glassy InGaZnO$_4$, reaction Zn-O + NH3 → Zn-NH2 + H-O of one molecule with one Zn-O bond, at one 1.97 Å bond picked for a low transition state, with the attacked Zn bonded to 5 O, and the leaving O to 2 Zn, 1 Ga and 1 In at angles of 91°, 104° and 148° to the bond by r2SCAN+rVV10 (remark: barely checked against measurements; a learned potential made the glass; other bonds change too; probably about 0.2 eV too low, to judge by coupled cluster on molecules; the search is unsure in glasses with a metal; includes the molecule's move from another atom, where it may react more easily; the attacked bond doesn't fully break; a higher saddle may lie on the way) => energy barrier relative to the most stable pre-reaction complex at the bond 0.65 eV
amorphous In-Ga-Zn oxide (In:Ga:Zn = 1:2:1), Ga atom (bonded to 4 O; 3.17 Å from the defect) at an O vacancy holding one H (charge -1; as H on metal; the missing O was bonded to 2 Ga and 1 Zn; nearest metals Ga at 1.4 Å, Ga at 2.1 Å, Zn at 2.6 Å, Ga at 2.9 Å and Ga at 3.1 Å) by LAK on r2SCAN geometries (remark: such values missed their lab check; a learned potential made the glass; it may ionize in a larger cell; metals trap two of the electrons, and in HSE06 such forms are almost never as stable as charge +1) => gallium-71 quadrupolar coupling C_Q 22.1 MHz
4H-silicon carbide (#186), scandium–gallium defect pair ($\mathrm{Sc_{Si}}$–$\mathrm{Ga_{Si}}$), 4H polytype, charge -1, spin 1/2, on the hexagonal site of Si and the quasi-cubic site of Si, about Cs symmetry, nucleus: Si with 4 C at 1.87 to 1.89 Å, 4.51 Å from the atom with the most spin, mean of 2 alike by HSE (remark: the isotropic part lacks core polarization) => weakest principal silicon-29 hyperfine coupling -2.14 MHz, intermediate-magnitude principal value of the ²⁹Si hyperfine tensor -2.44 MHz, largest-magnitude principal value of the ²⁹Si hyperfine tensor -8.21 MHz
Li_Ta substitutional defect in amorphous Ta$_4$N, mean over sites by r²SCAN (remark: not checked against measurements; a learned potential made the glass; only 1 site gave a value; sites were chosen for an easy hop of the host's atom) => vacancy-mechanism activation energy referenced to Ta self-diffusion, ΔE$_m$ − E$_b$ with E$_b$ positive for attraction -1.15 eV
Nb single atom + 2 V_Se (adjacent, both top layer) in free-standing 1H-WSe$_2$ monolayer by RPBE on r2SCAN+rVV10 geometries (remark: not checked against measurements; the top is a crossing of two electronic states; from below, a trap on the path costs more to leave; leaving the opening costs more) => through-layer migration barrier for an atom landing on the upper face, relative to its landing site 3.69 eV
F interstitial in 1:1:2 (In:Ga:Zn) amorphous In-Ga-Zn oxide, charge -1, as a fluoride ion, with F bonded to Zn at 1.95 Å, Ga at 2.00 Å, Zn at 2.47 Å by r²SCAN (remark: a learned potential made the glass) => highest local vibrational mode frequency of the defect (harmonic, frozen host) 444 cm-1, Bader effective charge of that F -0.80 e
reaction of acetylacetonate (acac*) with HI* to form Hacac* and I* on the Cu(111) surface, Hacac: acetylacetone (enol), acac: acetylacetonate by rev-vdW-DF2 (remark: this method missed its lab check; no saddle, as the path falls straight to the products; the top lies below the separated reactants or products) => E$_{max}$(proposed path) − ΣE(separately adsorbed reactants) -0.12 eV
polar o-phase (Pca21) Hf$_{0.5}$Zr$_{0.5}$O$_2$ (111) layer between two grounded Rh (111) contacts, 6 cation planes thick, ordered alloy, fcc Rh strained to fit the film, abrupt single-domain model, polarization counted from cubic fluorite, with 1/2 O removed and 1/2 F added for each outermost cation at its top interface, polarized toward the top interface, at the interface that the polarization points away from by r2SCAN+rVV10 (remark: not checked against measurements) => areal density of Hf(film)–Rh(electrode) contacts 15.5 per nm², min. contact length (film Hf to electrode Rh) 2.94 Å, average length of interfacial contacts between Hf atoms of the film and Rh atoms of the electrode 3.39 Å
glassy LaAlO$_3$, reaction Al-O + NH3 → Al-NH2 + H-O of one molecule with one Al-O bond, at one 1.81 Å bond picked as typical, with the attacked Al bonded to 4 O, and the leaving O to 2 Al and 2 La at angles of 94°, 97° and 158° to the bond by r2SCAN+rVV10 (remark: this method missed its lab check on reaction energies; a learned potential made the glass; other bonds change too; the search is unsure in glasses with a metal; the attacked bond doesn't fully break; the search may have missed a lower form) => product-state energy with the free molecule plus empty glass as the zero of energy (negative = more stable) 2.00 eV
amorphous ternary oxide containing indium and zinc in a mole ratio of 5 to 1, O atom (of a hydroxyl; neighbours In at 2.12 Å (which has 5 O), In at 2.21 Å (6 O); H at 0.993 Å; 0.99 Å from the defect) at interstitial H (charge +1; as a hydroxyl; nearest metals In at 2.6 Å, In at 2.7 Å, In at 2.8 Å, In at 2.9 Å and In at 3.1 Å), 1 eV broadening, energy scale calibrated to ZnO's measured peak by r2SCAN with half a core hole (remark: such values missed their lab check; a learned potential made the glass) => O K-edge XANES onset energy at σ = 0.25 Mb 532.63 eV, O K-edge XAS centroid (528–548 eV) 539.63 eV, oxygen K-edge absorption peak energy (1st of 3 peaks) 534.6 eV, absorption peak position E$_{peak}$ at the O K edge (peak 2 of 3) 539.9 eV, energy of the 3rd of 3 absorption maxima at the oxygen K edge 544.3 eV
N dangling bond (back-bonded to two Si) near the nitrided SiO$_2$/Si(110) interface, 0.3 Å into the amorphous SiO2 from interface 2, total charge -1, reaction: N-H + H in a bond of the channel → bare N + H2 by r²SCAN (remark: one path at one site in one model; the bonds that change differ from those named; not checked against measurements) => E$_a$,fwd 1.22 eV, reverse barrier 0.71 eV, energy of reaction (final minus initial state) 0.51 eV
monoclinic zirconia, silicon–chlorine defect pair ($\mathrm{Si_{Zr}}$–$\mathrm{Cl_{O}}$), charge 0, spin 1/2, on the O site with 3 Zr at a mean 2.09 Å, about C1 symmetry, nucleus: Zr with 6 O at 2.11 to 2.30 Å and 1 Cl at 2.54 Å, with the most spin by r2SCAN on HSE06 geometries (remark: not checked against measurements; this charge is never the stable one) => ⁹¹Zr quadrupole coupling constant C$_Q$ -23.3 MHz
gaseous GeMe3(dmp), name: (3-dimethylaminopropyl)trimethylgermane by G0W0@ωB97X-D3(BJ)//ωB97X-D3(BJ) (remark: not checked against measurements) => ionization energy of occupied level 15, counted from the highest, degenerate levels grouped 20.2 eV, ionization energy of occupied level 16, counted from the highest, degenerate levels grouped 21.8 eV, ionization energy of occupied level 17, counted from the highest, degenerate levels grouped 22.0 eV, ionization energy of occupied level 18, counted from the highest, degenerate levels grouped 22.7 eV, ionization energy of occupied level 19, counted from the highest, degenerate levels grouped 22.9 eV, ionization energy of occupied level 20, counted from the highest, degenerate levels grouped 24.5 eV
gas-phase protolysis MoCp2Cl2 + HCl → MoCpCl3 + CpH by ωB97X-D3(BJ) => ΔS$_{act}$ at 298 K and 1 bar (triplet PES, separated reactants as reference) -138.6 J/(mol K), zero-point vibrational energy (ZPVE) contribution to the enthalpy of activation from the isolated reactants on the triplet surface -6.6 kJ mol⁻¹
amorphous In-Zn oxide (In:Zn = 1:2), O atom (bonded to 2 In and 2 Zn at 1.94 to 2.18 Å), defect-free, quenched sample 7 by r2SCAN with semicore states (remark: such values missed their lab check; a learned potential made the glass) => ¹⁷O quadrupolar coupling constant C_Q -2.15 MHz
diffusion of the pair of substitutional Cl and a vacancy on Si sites along the Σ5 (210)[001] symmetric tilt grain boundary in fluorite NiSi2 by RPBE (remark: not checked against measurements) => migration energy along [001] 2.06 eV, migration energy along [1$\bar{2}$0] 2.06 eV, lowest-direction migration energy relative to bulk 0.51 eV, migration barrier in the easiest direction minus the bulk's, plus the segregation energy -0.77 eV
Si$_4$O$_5$N$_2$-covered Si(001), Si atom (bonded to 1 N at 1.74 Å and 3 Si at 2.34 to 2.51 Å; bonded to the added N; 1.1 Å into the Si from the interface) at an O vacancy with added NH (charge 0; 0.2 Å into the amorphous Si4O5N2 from the interface) in a stack by HSE06 ΔSCF (remark: atoms' shifts narrowly missed their lab check; one small model of the interface; the frozen core made Si's shifts 12% too large in test molecules) => Si 2p binding energy shift with respect to the average in the interior of defect-free silicon 0.62 eV
Al(001)/PbTiO$_3$(001)/SrRuO$_3$(001) capacitor, listed top to bottom, with SrO-ended SrRuO$_3$ and tetragonal P4mm PbTiO$_3$, in short circuit, 17 cation planes thick, ending in TiO2, cubic perovskite SrRuO3 and fcc Al strained to fit the film, abrupt single-domain model, polarized away from the top interface, at the interface that the polarization points toward by r2SCAN+rVV10 (remark: not checked against measurements; an electrode reconstructed) => areal density of Ti(film)–O(electrode) contacts 6.6 per nm², min. contact length (film Ti to electrode O) 1.80 Å, average length of interfacial contacts between Ti atoms of the film and O atoms of the electrode 1.80 Å, areal density of O(film)–Sr(electrode) contacts 26.6 per nm², min. contact length (film O to electrode Sr) 3.01 Å, average length of interfacial contacts between O atoms of the film and Sr atoms of the electrode 3.01 Å
amorphous ternary oxide containing indium and gallium in a mole ratio of 1 to 2, O atom (bonded to 2 In and 2 Ga; 3.74 Å from the defect) at an O vacancy (charge +2; the missing O was bonded to 3 In and 1 Ga; nearest metals In at 2.3 Å, In at 2.3 Å, Ga at 2.5 Å, In at 2.9 Å and Ga at 3.6 Å) by r²SCAN (remark: such values missed their lab check; a learned potential made the glass; includes a lasting rearrangement of the glass) => ¹⁷O quadrupolar coupling constant C_Q 3.44 MHz, electric field gradient asymmetry parameter 0.78
gas-phase ion-pair formation e⁻ + Co(CO)2(NO)(py) → Co(CO)(NO)(py)⁻ + CO⁺ + e⁻, py: pyridine by PBE0-D3(BJ)//ωB97X-D3(BJ) (remark: not checked against measurements; the double hybrid and the other functionals disagree) => thermodynamic threshold energy at 0 K 14.18 eV
planar-constrained hexagonal h-GaN with 8.33% of the cations replaced by Sr and 8.33% by Ge, stress-free, one quasi-random Ga40Sr4Ge4N48 cell by HSE06 on r2SCAN+rVV10 geometries (remark: this method missed its lab check) => calculated bandgap (counting any defect levels) 2.12 eV
the intermediate in the aqueous oxidation of the In-As bond of In(OH)2(H2O)-AsH2 (a cluster model of InAs) by H2O2, 6 further explicit waters, etchant at 1 mol/L, multistep oxidation; at this point: with the bond whole and a new group other than water on the metal by ωB97M-V/SMD//B3LYP-D4 => Wiberg bond order between the central In and the leaving As 0.95, net atomic charge of the indium centre from intrinsic atomic orbitals 1.25 e, intrinsic atomic orbital (IAO) charge of the departing arsenic -0.16 e
tetragonal hafnium silicate (#141), vacancy–fluorine defect pair ($\mathrm{Vac_{Si}}$–$\mathrm{F_{O}}$), charge -3, atom: F with 2 Hf at 2.02 to 2.21 Å and 2 O at 2.38 to 2.58 Å, part of the defect by PBEsol ΔSCF on r2SCAN geometries (remark: such values missed their lab check, which had only other elements) => ΔE$_B$(F 1s) relative to F_O (q = +1) -4.25 eV
In-Ga-Zn oxide (amorphous, 10:1:1 metal atomic ratio), In atom (bonded to 5 O; 3.66 Å from the defect) at an O vacancy (charge +2; the missing O was bonded to 3 In and 1 Ga; nearest metals Ga at 2.0 Å, In at 2.3 Å, In at 2.4 Å, In at 2.9 Å and In at 3.5 Å) by LAK on r2SCAN geometries (remark: such values missed their lab check, which had only other elements; a learned potential made the glass; includes a lasting rearrangement of the glass) => quadrupole coupling constant C_Q of ¹¹⁵In 220 MHz
cubic diamond (carbon), tin–beryllium defect pair ($\mathrm{Sn_{C}}$–$\mathrm{Be_{C}}$), charge -1, spin 1/2, about C3v symmetry, nucleus: C with 4 C at 1.52 to 1.57 Å and 1 Be at 2.06 Å, 2.06 Å from the atom with the most spin, mean of 3 alike by r2SCAN on HSE06 geometries (remark: in a test radical the isotropic part was over 25% off the all-electron value) => carbon-13 contact hyperfine coupling 20.7 MHz, ¹³C anisotropic hyperfine parameter b (A∥ = a + 2b) 2.07 MHz
cubic Y2O3 (Ia-3), Ca on Y's site next to F on O's site, charge +1, spin 1/2, on the Y site with 6 O at a mean 2.28 Å, about C1 symmetry, nucleus: F with 3 Y at 2.34 to 2.47 Å and 1 Ca at 2.43 Å, part of the defect, 3.65 Å from the atom with the most spin by HSE => site spin magnetisation (Voronoi-cell integration) 0.000 electrons
amorphous In-Ga-Zn oxide (In:Ga:Zn = 3:2:1), Zn atom (bonded to 5 O; 3.89 Å from the defect) at an O vacancy (charge 0; the missing O was bonded to 1 In, 1 Ga and 1 Zn; nearest metals Zn at 2.1 Å, In at 2.3 Å, Ga at 2.5 Å, Ga at 2.6 Å and Zn at 3.2 Å) by r²SCAN (remark: not checked against measurements; a learned potential made the glass; with the core hole its sign may differ) => initial-state Zn 1s core-level shift (CLS) from the mean Zn binding energy in the defect-free film -0.41 eV, initial-state Zn 1s core-level binding energy shift relative to the same atom in the defect-free structure -0.08 eV
surface reaction Hf(CH$_3$O)(CH$_3$)* → Hf(CH$_3$O)* + CH$_3$* on the Si termination of HfSi(210) indexed with b < c < a by rev-vdW-DF2 (remark: this method missed its lab check) => barrier height from the adsorbed reactant to the transition state 1.48 eV
amorphous SiO$_2$ surface at a coverage of 4.1 F atoms per nm², Hf atom (bonded to 3 N and 5 C, and to O of the surface) of intact adsorbed HfCp(NMe2)3, coverage 0.69 per nm² by r2SCAN+rVV10 (remark: one small patch, and a learned potential made the glass; the surface is metastable, as it has a lower form) => distance from Hf to its nearest bonded N neighbour 2.03 Å, Hf-N bond length (max) 2.37 Å, distance from Hf to its nearest bonded C neighbour 2.47 Å, Hf-C bond length (max) 2.54 Å, bond length between adsorbate Hf and surface O 2.27 Å, vertical distance above the highest heavy atom of the adsorbate-free surface 1.6 Å
ZrO$_2$:(Al,Cl) in the polar Pca2₁ phase, 6.25% cation-site Al and 3.12% anion-site Cl, stress-free, one quasi-random Zr30Al2O62Cl2 cell, single domain, axis 1 the long one and 3 along the polarization as counted from fluorite by LDA (remark: not checked against measurements) => e33 -2.08 C/m², e31 -1.89 C/m², e32 -2.24 C/m², e15 -0.30 C/m², e24 0.69 C/m²
the reaction SiHF* → SiF* + H* on Ni/Si-terminated NiSi(010) (axes b < a < c) by rev-vdW-DF2 (remark: not checked against measurements) => reaction energy with each species adsorbed separately -0.30 eV
splitting of adsorbed SiH$_4$ into adsorbed SiH$_3$ and one hydrogen adatom on Si-terminated NbSi$_2$(10$\bar{1}$2) with silicon predeposited at an areal density of 13.7 atoms/nm², 1.53 nm² cell by harmonic transition-state theory on RPBE//rev-vdW-DF2 (remark: the layer has a lower arrangement that the search missed; the reactant is unbound in this method, so this means little) => log10(k$_f$/s⁻¹) at 200 °C 3.2, log10(k$_f$/s⁻¹) at 300 °C 4.6, log10(k$_f$/s⁻¹) at 400 °C 5.5